{"formula": "diamond (C)", "case": "Ar at an interstitial site (Arᵢ), charge-neutral", "xc": "PBEsol", "remark": "from a small supercell, whose images affect the defect strongly", "dNN(Ar–C) [Å]": 1.47, "spring constant for stretching between argon and the closest carbon atom [eV/Å²]": 49.6, "d(Ar–C) for the 2nd–3rd nearest C atoms [Å]": 1.68, "Ar–C stretching force constant for the 2nd to 3rd nearest C atoms [eV/Å²]": 17.1}